DFT results

| Compound | Functional | Remark | Thermochemical threshold energy at 0 K [eV] |
|---|---|---|---|
| gas-phase dissociative electron attachment e⁻ + SbH2(OtBu) → SbH2⁻ + OtBu | r2SCAN-D4//ωB97X-D3(BJ) | not checked against measurements | 1.25 |
| gas-phase ion-pair formation e⁻ + AsH(NEt2)2 → AsH(NEt2)⁻ + NEt2⁺ (rearranged) + e⁻ | r2SCAN-D4//ωB97X-D3(BJ) | not checked against measurements | 6.31 |
| the gas-phase dissociative electron attachment e⁻ + BMe3(OMe2) → BMe2(OMe2) + CH3⁻ | B2GP-PLYP-D3(BJ)//ωB97X-D3(BJ) | not checked against measurements | 4.18 |
| gas-phase dissociative ionization e⁻ + CoCp(CO)(SMe2) → Co(CO)(SMe2)⁺ + Cp + 2 e⁻ | PBE0-D3(BJ)//ωB97X-D3(BJ) | not checked against measurements; a ground state's spin is unsure | 8.74 |